Computed values

SnPt₂S₃Se₃ (P3m1); r²SCAN+D3(BJ)-ATM; computed electronic band gap 0.80 eV